First-principles data

At the PBEsol level, YMn2SnSi [Cmcm] shows an E$_{mix}$ (ref. YMn$_2$Si$_2$ and YMn$_2$Sn$_2$, both I4/mmm) of 37.65 meV/atom, a Hill-averaged Poisson ratio of 0.326, a polycrystalline P-wave velocity of 5.128 km/s, a polycrystalline transverse sound velocity of 2.605 km/s and a Debye temperature from elastic constants of 335.0 K.